Calculated properties

Within r2SCAN, a nanosheet of TaTe4W is found to have a density of states within about 0.4 eV of the Fermi level of 0.473 states/eV per atom.
The point defect Fe_Ni (next to 1 Ge, 6 Ni and 6 Si) in ordered NiGe0.25Si0.75 (R3) (12.5% Fe doping) was studied in MS2, where its density of states within about 0.4 eV of the Fermi level equals 0.341 states/eV per atom.
Within PBEsol, the point defect Nb_Ti in PdSi2Ti (P21/m) (25% Nb doping) (remark: doubtful: the average over energy may be far from the value at the Fermi level itself, and can even change the other way) is found to have a density of states within about 0.4 eV of the Fermi level of 0.400 states/eV per atom.
AlGa2O6Ti (R3) was studied in vdW-DF2 (remark: doubtful), where its density of states within about 0.4 eV of the Fermi level equals 0.304 states/eV per atom and its spin polarisation near the Fermi level equals 95.26 %.
Within r2SCAN, the point defect W_Se[0] (site 1 of 3) in NbSe3TeW (P3m1) (24-atom simulation cell) is found to have a density of states within about 0.4 eV of the Fermi level of 0.586 states/eV per atom.
Within PBEsol, a neutral Sn-on-Pt antisite in Pt2Sn3 (P63/mmc) (30-atom cell) (remark: doubtful) is found to have a density of states within about 0.4 eV of the Fermi level of 0.361 states/eV per atom.
The point defect Cu_i[0] in CuPSr (P63/mmc) (24-atom simulation cell) was studied in SCAN, where its density of states within about 0.4 eV of the Fermi level equals 0.191 states/eV per atom.
Within LDA, rock-salt tantalum carbide (remark: doubtful) is found to have a density of states within about 0.4 eV of the Fermi level of 0.305 states/eV per atom.
N6Nb2Ta3V (P31m) was studied in PBE, where its density of states within about 0.4 eV of the Fermi level equals 0.165 states/eV per atom and its energy of mixing from Ta2NbN3 and V2NbN3 in the P-62m structure equals 0.070 meV/atom.
Within r2SCAN, the point defect Mo_Ge[0] in GeMoSi3W (Amm2) (36-atom simulation cell) (remark: doubtful) is found to have a density of states within about 0.4 eV of the Fermi level of 0.257 states/eV per atom.
The point defect Mg_Ag (site 3 of 3) in dyscrasite (Ag3Sb) (Pmm2) (16.7% Mg doping) was studied in revTPSS, where its density of states within about 0.4 eV of the Fermi level equals 0.283 states/eV per atom.
The point defect I_Se (site 1 of 3) in NbSSe3W (P3m1) (1 out of 12) was studied in PBE+D3(BJ), where its density of states within about 0.4 eV of the Fermi level equals 0.320 states/eV per atom.
Within PBE, gold (Au) (remark: doubtful) is found to have a density of states within about 0.4 eV of the Fermi level of 0.278 states/eV per atom.
Within WC, K substituting for Ba in BaPtP (P213) (25% K) (remark: doubtful: the average over energy may be far from the value at the Fermi level itself, and can even change the other way) is found to have a density of states within about 0.4 eV of the Fermi level of 0.391 states/eV per atom.
Within PBE+D3(BJ), the point defect W_Mo in MoS4V (P-6m2) (1 out of 4) is found to have a density of states within about 0.4 eV of the Fermi level of 0.293 states/eV per atom, a spin polarisation near the Fermi level of -19.19 %, a net spin moment of the cell of 2.995 μB and a largest spin moment on one atom of 0.695 μB.
Sr2TiTaO6 (P4/mmm) was studied in PBE, where its density of states within about 0.4 eV of the Fermi level equals 0.205 states/eV per atom.
The point defect B_C (next to 4 Si) in C2GeSi2Sn (P3m1) (1 out of 8) was studied in r2SCAN, where its density of states within about 0.4 eV of the Fermi level equals 0.067 states/eV per atom.
Ta2WMoN4 (P-6m2) was studied in r2SCAN, where its density of states within about 0.4 eV of the Fermi level equals 0.306 states/eV per atom.
InSn3 (I4/mmm) was studied in PBEsol, where its density of states within about 0.4 eV of the Fermi level equals 0.467 states/eV per atom and its highest zone-centre vibration of the computed cell equals 113.8 cm⁻¹.
Within PBEsol, CN2NbTi2 (Imm2) is found to have a density of states within about 0.4 eV of the Fermi level of 0.370 states/eV per atom.
The point defect V_Ge[0] in CGeSi2 (R3m) (28-atom simulation cell) was studied in r2SCAN, where its density of states within about 0.4 eV of the Fermi level equals 0.115 states/eV per atom.
Within LDA, Ru7Au (Pmm2) (far pair) is found to have a density of states within about 0.4 eV of the Fermi level of 1.010 states/eV per atom.
A sheet of HfSn2TeS4Se was studied in PBE, where its density of states within about 0.4 eV of the Fermi level equals 0.162 states/eV per atom.
The point defect V_O[0] (next to 2 Ir and 1 Ru) in Ir2O8RuW (Cmmm) (24-atom simulation cell) was studied in PBE, where its density of states within about 0.4 eV of the Fermi level equals 0.447 states/eV per atom.
Within r2SCAN, the point defect B_i[0] in CsCl-type ruthenium monosilicide (32-atom simulation cell) is found to have a density of states within about 0.4 eV of the Fermi level of 0.242 states/eV per atom.
Within PBE, the point defect Na_Zr in ordered Zr0.25Ti0.75Si (Pm) (biaxially strained by -2.4% in the ordered crystal's own (100) plane, 1 out of 4) is found to have a density of states within about 0.4 eV of the Fermi level of 0.436 states/eV per atom.
Within revTPSS, Al2Mg (Cmcm) is found to have a density of states within about 0.4 eV of the Fermi level of 0.419 states/eV per atom.
Pd2TeSe3 (P21) was studied in PBEsol, where its density of states within about 0.4 eV of the Fermi level equals 0.562 states/eV per atom and its energy of mixing from PdSe2 and PdTe2 in the Pa-3 structure equals 9.275 meV/atom.
A neutral Se-on-Te antisite (site 2 of 3) in V2SeTe3 (P3m1) (24-atom cell) was studied in PBE+D3(BJ), where its density of states within about 0.4 eV of the Fermi level equals 0.561 states/eV per atom, its spin polarisation near the Fermi level equals -20.53 %, its net spin moment of the cell equals 6.709 μB and its largest spin moment on one atom equals 0.845 μB.
The point defect Cl_S (site 3 of 5) in Mo2S5Ta2Te3 (Cm) (1 out of 10) was studied in vdW-DF-C09 (remark: doubtful), where its density of states within about 0.4 eV of the Fermi level equals 0.364 states/eV per atom.
Within PBE, the point defect P_C in hafnium carbide (HfC) (I4/mmm) (biaxial ε_∥ = +1% on (001), 12.5% P) is found to have a density of states within about 0.4 eV of the Fermi level of 0.165 states/eV per atom.
Within r2SCAN, HfZr2N3 (I4/mmm) is found to have a density of states within about 0.4 eV of the Fermi level of 0.294 states/eV per atom.